Simulation summary

Sn_4 on clean RuAl(110), lowest-energy structure lying parallel to the surface | PBEsol | shortest Sn-Sn distance within the cluster 3.22 Å | shortest distance to a surface Ru atom 2.60 Å | net Bader charge on the cluster 0.88 e | net Hirshfeld spin moment on the cluster 0.0 μB | adhesion energy against the free cluster frozen in this shape (positive if bound) 12.54 eV
a 6-atom Sn cluster on a free monolayer of MoS2, with one top S in 16 missing, lowest heaped or upright form | r²SCAN+rVV10 | shortest Sn-Sn distance within the cluster 2.87 Å | shortest distance to a surface S atom 2.66 Å | net Bader charge on the cluster 1.06 e | net Hirshfeld spin moment on the cluster 0.0 μB | adhesion energy against the free cluster frozen in this shape (positive if bound) 4.29 eV
a 4-atom Sn cluster on monolayer MoSe2, lowest heaped or upright form | r²SCAN+rVV10 (remark: the heaped form may be barely stable, or a saddle) | shortest Sn-Sn distance within the cluster 2.70 Å | shortest distance to a surface Se atom 2.68 Å | net Bader charge on the cluster 0.47 e | net Hirshfeld spin moment on the cluster 0.0 μB | adhesion energy against the free cluster frozen in this shape (positive if bound) 1.52 eV
Sn_2 on ML 1T-PtSe2, lowest in energy among the heaped or upright isomers | r²SCAN+rVV10 | shortest Sn-Sn distance within the cluster 2.77 Å | shortest distance to a surface Se atom 2.85 Å | net Bader charge on the cluster 0.53 e | net Hirshfeld spin moment on the cluster 1.7 μB | adhesion energy against the free cluster frozen in this shape (positive if bound) 0.91 eV
clean W-terminated WC(0001) surface with an adsorbed Sn_4 cluster, lowest-energy structure lying parallel to the surface | r²SCAN+rVV10 | shortest Sn-Sn distance within the cluster 3.08 Å | shortest distance to a surface W atom 2.77 Å | net Bader charge on the cluster -0.23 e | net Hirshfeld spin moment on the cluster 0.0 μB | adhesion energy against the free cluster frozen in this shape (positive if bound) 11.89 eV